[scalar-relativistic MP2] isolated neutral C–Te atom pair, spin-polarized (unrestricted), lowest state found (remark: unlike r2SCAN's): number of unpaired electrons (n_α − n_β) at r = 1 Å = 0.00
[scalar-relativistic PBE0] isolated neutral Nb–Xe atom pair, spin-polarized (unrestricted), lowest state found (remark: unlike r2SCAN's): number of unpaired electrons (n_α − n_β) at r = 1.3 Å = 1, number of unpaired electrons (n_α − n_β) at r = 1.5 Å = 3, number of unpaired electrons (n_α − n_β) at r = 1.6 Å = 3
[scalar-relativistic LDA] isolated neutral P–Tl atom pair, spin-polarized (unrestricted), lowest state found (remark: unlike r2SCAN's): number of unpaired electrons (n_α − n_β) at r = 0.4 Å = 0.00, number of unpaired electrons (n_α − n_β) at r = 0.45 Å = 0.00, number of unpaired electrons (n_α − n_β) at r = 0.5 Å = 0.00, number of unpaired electrons (n_α − n_β) at r = 2 Å = 0.00
[scalar-relativistic Hartree-Fock] isolated neutral Ni–Rh atom pair, spin-polarized (unrestricted), lowest state found (remark: unlike r2SCAN's): number of unpaired electrons (n_α − n_β) at r = 1.2 Å = 3, number of unpaired electrons (n_α − n_β) at r = 1.3 Å = 3, number of unpaired electrons (n_α − n_β) at r = 1.4 Å = 3
[scalar-relativistic r2SCAN] isolated neutral Ti–Pb atom pair, spin-polarized (unrestricted), lowest state found: number of unpaired electrons (n_α − n_β) at r = 2.2 Å = 4, number of unpaired electrons (n_α − n_β) at r = 2.4 Å = 4
[scalar-relativistic r2SCAN] an isolated pair of neutral Au and Bi atoms, lowest electronic state found, spin-unrestricted: number of unpaired electrons (n_α − n_β) at r = 1.1 Å = 0.00, number of unpaired electrons (n_α − n_β) at r = 1.2 Å = 0.00, number of unpaired electrons (n_α − n_β) at r = 1.3 Å = 2, number of unpaired electrons (n_α − n_β) at r = 1.4 Å = 2, number of unpaired electrons (n_α − n_β) at r = 1.5 Å = 2, number of unpaired electrons (n_α − n_β) at r = 1.6 Å = 2
[scalar-relativistic r2SCAN] an isolated pair of neutral Sn and Bi atoms, lowest electronic state found, spin-unrestricted (remark: spin-contaminated, so the true ground state's may differ): number of unpaired electrons (n_α − n_β) at r = 0.9 Å = 1
[scalar-relativistic r2SCAN] an isolated pair of neutral Si and Re atoms, lowest electronic state found, spin-unrestricted: number of unpaired electrons (n_α − n_β) at r = 0.6 Å = 1, number of unpaired electrons (n_α − n_β) at r = 0.7 Å = 1, number of unpaired electrons (n_α − n_β) at r = 0.8 Å = 1, number of unpaired electrons (n_α − n_β) at r = 0.9 Å = 1, number of unpaired electrons (n_α − n_β) at r = 1 Å = 1, number of unpaired electrons (n_α − n_β) at r = 1.1 Å = 1